formula & space group & system & theory & remark & calculated band gap E$_g$ [eV] & expt. \\
\hline
pentaniobium trisilicide (Nb$_5$Si$_3$) & I4/mcm, No. 140 & uniaxially strained by +1.5% along [100] & GGA-PBEsol & - & 0.0 & unstrained Nb5Si3 (I4/mcm): band gap = 0 eV (metallic, no gap) \\
Al1 B3 N4 & Amm2, No. 38 & - & TPSSh & - & 5.7 & - \\
WPt3Se8 & C2/m & - & HSE06 hybrid DFT & - & 0.0 & - \\
C$_3$H$_3$BrN$_2$O$_3$ & P2$_1$/m, No. 11 & - & rVV10 & - & 2.9 & - \\
C10H6Br2AgI4N2 & P-1 & on the lattice of C10H6Br2CuI4N2 & HSE06+D3(BJ) & doubtful: a missing or small moment may come from starting with too little spin, or none & 0.0 & - \\
elemental fluorine (F) & I4/m, No. 87 & - & DSH & - & 13.5 & - \\
Al1 Cu4 In1 S6 & Cm, No. 8 & uniaxially strained by +2% along [001] & HISS & - & 0.0 & - \\
Ba2 O6 Se1 Zn1 & Fm-3m, No. 225 & uniaxially strained by +1.2% along [001] & r2SCAN meta-GGA & doubtful: the gap is so narrow that the bands may be crossed or inverted & 0.0 & - \\
Cd2 Cu4 Ge2 S1 Se1 Te6 & Cm, No. 8 & (001)-plane biaxial strain: +3% & GGA-PBEsol & - & 0.0 & - \\
NbAl6 & C2/m & -0.8% uniaxial strain along [001] & HSE06 hybrid DFT & - & 0.0 & - \\
Ge1 Ir1 & P2$_1$/c, No. 14 & - & r2SCAN meta-GGA & - & 0.0 & Ge1 Ir1 (phase not stated): band gap = 0 eV (a metal, no gap) \\
yttrium dodecaboride (YB$_{12}$) & Fm-3m, No. 225 & - & HSE06 hybrid DFT & - & 0.0 & band gap = 0 eV (a metal, no gap) \\